With DD-RSH-CAM, we obtain for ruthenium in an interstitial position in luzonite Ga3AlAs4 (an ordered alloy) (remark: a lower state may be missing; this method missed its lab check) a minimum stable charge state of 0.00 e.
With PBEsol (partly with r2SCAN force constants) + T-matrix and Boltzmann transport, we obtain for lead substituting for carbon in 3C-SiC (charge +3, 3 unpaired electrons, no free-carrier scattering, 1e20 defects/cm³) (remark: the same calculation in r2SCAN missed its lab check on dopants that give free carriers; leaves out scattering by the defect's spin or reorientation; from a small supercell, whose images affect the defect strongly) an average defect scattering rate of 2 THz phonons from mass contrast alone of 6.8 ns⁻¹, an average defect scattering rate of 3 THz phonons from mass contrast alone of 130 ns⁻¹, an average defect scattering rate of 4 THz phonons from mass contrast alone of 790 ns⁻¹, an average defect scattering rate of 6 THz phonons from mass contrast alone of 100 ns⁻¹, an average defect scattering rate of 8 THz phonons from mass contrast alone of 64 ns⁻¹ and an average defect scattering rate of 12 THz phonons from mass contrast alone of 95 ns⁻¹.
With LAK on r2SCAN geometries, we obtain for an O atom (neighbours Zn at 1.95 Å (which has 4 O), In at 2.01 Å (6 O), In at 2.06 Å (6 O); 2.41 Å from the defect) at an O vacancy with one H 3.6 Å away (charge -1; as H on metal; the missing O was bonded to 3 In and 1 Ga; the metals nearest to the vacant site are Zn at 1.5 Å, Ga at 1.6 Å, In at 2.5 Å, Zn at 2.8 Å and Zn at 3.5 Å) in amorphous multicomponent oxide with In, Ga and Zn cations in a mole ratio of 3:1:2 (remark: such values missed their lab check; a learned potential made the glass; it may ionize in a larger cell; metals trap two of the electrons, and in HSE06 such forms are almost never as stable as charge +1) a C_Q(¹⁷O) of 3.65 MHz and an EFG asymmetry parameter η of 0.80.
With r²SCAN, we obtain for sulfur substituting for arsenic next to an arsenic-site vacancy in CuAu-I ordered InGaAs2 (P-4m2, no. 115) (In and Ga in alternate (001) planes (the real alloy is mostly random), charge 0) (remark: such values missed their lab check, which had only other elements; one k-point can split like atoms by about 0.3 eV) a defect-induced change in the 2p binding energy of one gallium atom 4.5 Å from the center of the defect (initial-state model, relative to the perfect crystal) of 0.24 eV, a defect-induced change in the 3d binding energy of one indium atom 4.6 Å from the center of the defect (initial-state model, relative to the perfect crystal) of -0.18 eV and a defect-induced change in the 3d binding energy of one indium atom 4.7 Å from the center of the defect (initial-state model, relative to the perfect crystal) of 0.16 eV.
With PBEsol, we obtain for a single Co adatom on Mo(110) with Cr in a quarter of its top layer (remark: the program warned about an electronic state; functionals disagree on its spin; the added element's arrangement is assumed) an energy change when the adatom swaps with a surface atom of 0.820 eV.
Calculations on the reaction O(surface) + 2 HF(g) → 2 F(surface) + H2O(g) on rearranged form of fluorinated α-Al2O3(1-102), with terminal F and bridging F, after replacing 2.5 O per nm² by 2 F each (1.22 nm² cell) with (RPA+rSE)@PBEsol//r2SCAN+rVV10 (remark: not checked against measurements; a rebuilt layer, which a real surface needn't reach) yield a mean reaction energy between zero coverage and this coverage of -1.89 eV.
With HSE06, we obtain for the oxygen vacancy with 2 adjacent Hf replaced by 2 La near the interface between amorphous HfO2 and amorphous SiO2 (2.7 Å into the amorphous HfO2 from interface 1) (remark: one site in one model; this method missed its lab check) a 17O isotropic hyperfine interaction at the main spin-bearing atom, charge state +1 of -80.1 MHz.
With r2SCAN + T-matrix and Boltzmann transport, we obtain for ruthenium in an interstitial position in wurtzite AlN (charge +2, no free-carrier scattering, 1e20 defects/cm³, averaged over directions) (remark: this method missed its lab check on dopants that give free carriers; the defect's scattering is probably a little low) a κ_lat at room temperature with boundary scattering (L = 20 nm) of 24.6 W m⁻¹ K⁻¹, a κ_lat at room temperature with boundary scattering (L = 100 nm) of 45.6 W m⁻¹ K⁻¹ and a κ_lat at room temperature with boundary scattering (L = 1000 nm) of 71.7 W m⁻¹ K⁻¹.
With r2SCAN+rVV10, we obtain for a free-standing (111) film of 6 cation layers cut from polar orthorhombic (Pca21) ZrO2 (polar axis c, with 1 × (OH⁻ added on the positive face and H⁺ added on the negative face), doped with 2 Al for Zr and 1 O vacancy per 46 Å² cell, dopants in the outermost cation layer at the polarization's positive face) (remark: not checked against measurements; includes a lasting rearrangement of the host) a solution energy relative to corundum and monoclinic ZrO2 of 0.542 eV per Al.
With PBEsol, we obtain for a (001) BaTiO3/BaZrO3 perovskite SL (2 and 2 cation planes in turn, stress-free, space group Pnc2, pseudocubic axes a ≤ b) (remark: not checked against measurements) a lattice parameter a of 4.129 Å, a b-axis lattice constant of 4.129 Å, a lattice constant c of 4.043 Å, a V/Z of 68.92 Å³, an average cation–anion–cation bond angle between linked octahedra of 170.5 degrees and a maximum angular distortion of the unit cell from 90° of 0.3 degrees.
Calculations on a Ga atom (bonded to 4 O; 2.81 Å from the defect) at an O vacancy holding one H (charge +1; as H on metal; the missing O was bonded to 2 In and 1 Ga; nearest metals In at 1.9 Å, In at 2.1 Å, Ga at 2.8 Å, Zn at 3.3 Å and Ga at 3.4 Å) in amorphous multicomponent oxide with In, Ga and Zn cations in a mole ratio of 1:3:2 with r²SCAN (remark: not checked against measurements; a learned potential made the glass; without the cell's charged background, about 0.2 eV higher per unit of positive charge; with the core hole its sign may differ) yield an initial-state chemical shift of the Ga 1s binding energy from its mean in the defect-free film of 0.07 eV and a Ga 1s binding energy shift in the initial-state approximation, relative to the same atom without the defect of 0.43 eV.
With r²SCAN, we obtain for F on O's site next to In on Hf's site in monoclinic HfO2 (P21/c) (in its lowest form at each charge) (remark: not checked against measurements) a relaxation volume in charge state -2 with the Fermi level at the valence band maximum of 9.4 Å³, a V_rel (q = -2, E_F = CBM) of 7.7 Å³, a strain derivative of the defect formation energy, dE_f/dε, for biaxial tension in the (001) plane, q = -2, E_F at the VBM of -23 meV/% and a formation energy change per unit tensile strain under [100] uniaxial stress, q = -2, E_F at the valence band maximum of -53 meV/%.
Calculations on an O atom (bonded to C and Ti, and to Ta of the surface; one of 4 alike) of intact adsorbed Ti(OiPr)4 on bare cubic TaN(100), distorted (coverage 0.65 per nm²) with PBEsol ΔSCF on r2SCAN+rVV10 geometries (remark: its lab check passed, but had no case like this; the thin slab distorts; the surface is metastable, as it has a lower form; the slab is probably too thin, so it may be 0.4 eV off; the hole is probably overscreened in this small cell) yield an O 1s core-level binding energy relative to E_F (calibrated against one experimental peak) of 532.20 eV.
Calculations on a surface Si atom (bonded to O and 2 C, and to O of the adsorbate; 1.5 Å below the adsorbate-free surface's top heavy atom) beside reacted acetone (turned into C4H9O (with CH3 from the slab, on Si)) on amorphous SiO2 with 2.1 OSiMe3 and 2.1 OH per nm² (coverage 0.69 per nm²) with HSE06 ΔSCF on r2SCAN+rVV10 geometries (remark: its lab check passed, but had no case like this; one small patch, and a learned potential made the glass; the surface is metastable, as it has a lower form; other products may be lower) yield a BE(Si 2p3/2) relative to E_vac of the surface prior to adsorption (single-line experimental calibration) of 106.20 eV and a ΔBE(Si 2p3/2) vs. the substrate peak of -2.22 eV.
With HSE06 ΔSCF, we obtain for an Al atom (bonded to 3 N at 1.85 Å; 2.1 Å from the defect's centre; 1.4 Å into the Al0.25Ga0.75N from the interface at the Ga face (0001) of GaN) at an N vacancy (charge +1; 3.5 Å into the Al0.25Ga0.75N from the interface at the Ga face (0001) of GaN) in a stack of fully strained Al0.25Ga0.75N epilayer on GaN(0001) (remark: atoms' shifts narrowly missed their lab check; one small model of the interface; the alloy is an ordered stand-in; the frozen core made Al's shifts 12% off in test molecules) a ΔBE (Al 2p, same atom, with defect minus without) of 0.87 eV.
Calculations on N(CH3)3 adsorbed on Al/Cu-terminated η2-CuAl (001) (b < c < a axis convention) with r2SCAN+rVV10//rev-vdW-DF2 (remark: the same calculation in rev-vdW-DF2 missed its lab check) yield an adsorption energy E_ads (negative = bound) of -1.38 eV and a formation energy referenced to gas-phase CH4, NH3 and H2 of 1.58 eV.
Calculations on an O atom (neighbours Ga at 1.86 Å (which has 4 O), Zn at 2.00 Å (3 O), Zn at 2.06 Å (4 O), In at 2.32 Å (6 O)) in InGaZnO4 in a low-density amorphous state at 4.75 g/cm³ (defect-free, quenched sample 8, 1 eV broadening, energy scale calibrated to ZnO's measured peak) with LAK with a full core hole on r2SCAN geometries (remark: such values missed their lab check; a learned potential made the glass) yield a X-ray absorption onset E_onset at the O K edge (0.25 Mb criterion) of 532.00 eV, a centre of gravity of the oxygen K-edge X-ray absorption spectrum over 528–548 eV of 538.47 eV and an oxygen K-shell absorption peak energy E_p (only peak) of 537.7 eV.
With G0W0@ωB97X-D3(BJ)//ωB97X-D3(BJ), we obtain for gaseous B(OH)3 (name: trihydroxyborane) (remark: not checked against measurements) a vertical ionization energy from occupied level 6 (counted from the HOMO, degenerate levels as one) of 31.9 eV and a vertical ionization energy from occupied level 7 (counted from the HOMO, degenerate levels as one) of 33.1 eV.
Calculations on the reactant complex of the gas-phase silylation ScCp2Cl + Si2H6 → Sc(SiH3)Cp2 + SiH3Cl (singlet) with ωB97X-D3(BJ) yield a d(Si–Cl) for the bond formed by the reaction of 3.28 Å and a silicon-chlorine bond order from Mayer analysis for the bond that the reaction forms of 0.05.
Calculations on the reaction SiH3Cl* → SiH2Cl* + H* on Si-terminated IrSi(011) (axes b < a < c) precovered with 2.5 CH2CHCH2 per nm² (1.57 nm² cell) with optB88-vdW//rev-vdW-DF2 (remark: the same calculation in rev-vdW-DF2 missed its lab check on clean surfaces' barriers; the layer rearranges into a higher form than its reference, and a lower one may exist; DFT didn't follow the whole path) yield an activation energy from the adsorbed reactant of 0.45 eV, an activation barrier for the back reaction starting from separately adsorbed products of 2.29 eV, a transition-state energy referenced to the vapor-phase reactant of 0.04 eV and a transition-state destabilization relative to the clean surface, both energies referenced to the gas (positive = less stable) of 0.42 eV.
With r2SCAN on PBEsol geometries, we obtain for randomly placed Re atoms on Ir sites in Ir (Fm-3m) (12.0 per 100 lattice sites) a rough proportion of the projected density of states (PDOS) at the Fermi energy due to iridium of 89 % and a rough proportion of the projected density of states (PDOS) at the Fermi energy due to rhenium of 11 %.
Calculations on outward diffusion of H at the Si-terminated ZrSi2(021) surface (axes c < a < b, 1.6 H atoms/nm², from its most stable site up to 2.58 Å deep to that on the surface, no tunneling) with rev-vdW-DF2 + harmonic transition-state theory (remark: not checked against measurements; almost no barrier, so only a formal rate) yield a log₁₀[k(200 °C)/s⁻¹] of 12.9, a log₁₀[k(300 °C)/s⁻¹] of 13.0 and a log₁₀[k(400 °C)/s⁻¹] of 13.0.
Calculations on a Zn atom (bonded to 5 O at 2.00 to 2.32 Å) in amorphous In-Zn-O with In:Zn = 5:1 (defect-free, quenched sample 7) with LAK on r2SCAN geometries (remark: such values missed their lab check; a learned potential made the glass) yield a C_Q(⁶⁷Zn) of 25.2 MHz.
Calculations on Si-O bond breaking by F⁻ in the water-solvated Si(CH3)(OH)2-OSiH3 cluster model of a low-dielectric-constant organosilicate (1 further explicit water, etchant at 1 mol/L, associative path) with r2SCAN-D4/SMD//B3LYP-D4 (remark: this method missed its lab check; with so few waters the barrier may be far off) yield a largest free energy barrier at 25 °C measured from the reactants or any preceding minimum of 41.9 kJ/mol and a log10 of the per-bond transition state theory rate in s⁻¹ at 25 °C in 1 M etchant of 5.5.
With DD-r2SCAN, we obtain for nitrogen substituting for oxygen next to hydrogen in an interstitial position in wurtzite ZnO (net spin 1 μB at charge +1 and 0 μB at charge 0, in a metastable form at charge 0) a ΔQ in the one-dimensional configuration coordinate diagram (+1/0) of 3.86 amu^½ Å and a largest shift in atomic position between the relaxed +1 and 0 charge states of 0.69 Å.
Calculations on thermal ALD ZrAl3 on an Al-terminated ZrAl3-type (D0_23, tI16) ZrAl3 (110) substrate, with a ZrCl4 dose followed by an Al(CH3)3 dose (doses: 10 Pa for 2 s then 100 Pa for 10 s, with 5 s purges) with a mean-field microkinetic model on r2SCAN+rVV10//rev-vdW-DF2 (worse than guessing on published processes) (remark: this model missed its lab check; saturation is unsure, as dense layers rebuild the surface; no growth of ZrAl3; that may be false, as this functional puts deposition too far uphill) yield a net number of Al atoms deposited per unit area per cycle at 100 °C of 0.00 atoms/nm² and a net number of Zr atoms deposited per unit area per cycle at 100 °C of 0.00 atoms/nm².
With r²SCAN, we obtain for an oxygen-site vacancy next to hydrogen in an interstitial position in C-type Sc2O3 (charge -1, C1 symmetry, local vibrational mode: the 2nd highest of 3) a harmonic frequency shift on replacing the defect's hydrogen with deuterium of -264.4 cm^-1 and a harmonic isotopic frequency ratio ω_H/ω_D (D substituted for the H atom of the defect) of 1.348.
Calculations on a vacancy of O next to a vacancy of Zr in HfZrO4 (Pc) (on the O site with 1 Hf + 2 Zr neighbours at a mean 2.11 Å, net spin 0 μB at charge -2 and 1 μB at charge -3) with r²SCAN (remark: such energies were too low in their lab check) yield a vertical optical ionization energy, electron to the conduction band, initial charge state -3 of 1.40 eV.
Calculations on rhodium in an interstitial position in hexagonal GaN (charge +2, spin 1/2, about Cs symmetry, nucleus: Ga with 4 N at 1.93 to 2.01 Å, 4.14 Å from the atom with the most spin, mean of 2 alike) with HSE06 yield a ⁶⁹Ga quadrupole coupling constant of 25.8 MHz, an EFG asymmetry parameter η of 0.11, a Voronoi atomic spin population ρ of 0.004 electrons, a s-orbital spin population in the atom's PAW sphere of 0.002 electrons and a PAW-sphere p spin population of the atom of 0.003 electrons.
Calculations on rhodium substituting for gallium in α-Ga2O3 (in the growth that favours it most, with chemical potentials relative to the elements of 0 eV for Rh and -2.83 eV for Ga) with r2SCAN with HSE06 band edges (remark: a lower state may be missing; the defect may not keep this charge in a larger cell; an unsure finite-size correction; not checked against measurements) yield a ΔE_f(q = +4) with the Fermi energy at the VBM of -2.68 eV.
With rev-vdW-DF2, we obtain for MoBr4 adsorbed on Si-terminated Mo3Si(110) precovered with 14.8 H per nm² (1.35 nm² cell) (remark: the layer rearranges into a higher form than its reference, and a lower one may exist; an adsorbed state may be short-lived) a shortest Mo_ads–Mo_surf distance of 2.36 Å, a shortest Mo–Si bond length between adsorbate and surface of 2.52 Å, a shortest Br–Mo bond length between adsorbate and surface of 2.77 Å, a shortest Br–Si bond length between adsorbate and surface of 2.50 Å and a max. Mo-Br bond length (adsorbate) of 2.68 Å.
Calculations on iron in an interstitial position in gamma-InSe with HSE06 yield a Fe–Se nearest-neighbour bond length for charge +2 of 2.66 Å and a Fe–Se nearest-neighbour bond length for charge +1 of 2.62 Å.